DFT results

| Formula | Symmetry | System | Theory | Result |
|---|---|---|---|---|
| indium gallium aluminum nitride In2GaAlN4 | R3m, no. 160 | - | DFT-r2SCAN | D_calc 6.021 g/cm3; avg. NN distance r_NN 1.971 Å; unit-cell edge length a 3.327 Å; cell length c 33.00 Å; mean N-site bond distance (CN = 4) 2.049 Å |
| Ti-Mo compound Ti3Mo5 | Im-3m, no. 229 | - | DFT-r2SCAN | electron-phonon resistivity at 300 K 23.7 μΩ cm |
| cadmium gold silicide Cd2Au3Si | R-3m, no. 166 | - | DFT-HSE06 | calculated band gap 0.00 eV |
| Ba2Ag2SeTeF2 | P4mm | - | DFT-HSE06 | volume 24.0 Å³/atom |
| TaVPd10 | C2/m | - | PBEsol+SOC | DOS within ~0.4 eV of E_F 0.807 states/eV per atom; largest atomic spin magnetic moment 1.082 μ_B; maximum on-site orbital magnetic moment (absolute value) 0.014 μ_B |
| cesium rubidium sulfide CsRbS2 | Imm2, no. 44 | - | r²SCAN+D3(BJ) | electron band mass 0.69 m_0 |
| Mg2CdZnTe2Se2 | Pmm2, no. 25 | - | DFT-HSE06 | calculated band gap 2.16 eV |
| SrPdAs | P63/mmc | on the lattice of SrPdP | LDA (VWN) | DOS within ~0.2 eV of E_F 0.588 states/eV per atom |
| indium gallium phosphide In2GaP3 | I-4m2, no. 119 | at a pressure of 2 GPa | optB88-vdW | volume 24.3 Å³/atom |
| tantalum niobium cobalt germanide Ta3NbCo4Ge4 | P-43m, no. 215 | - | DFT-PBEsol | volume 15.0 Å³/atom |
| scandium gallium indium nitride Sc2Ga2InN5 | Immm, no. 71 | - | DFT-HSE06 | volume 10.8 Å³/atom |
| YRuGa | P-6m2 | - | vdW-DF2 | E_form -0.49 eV atom⁻¹ |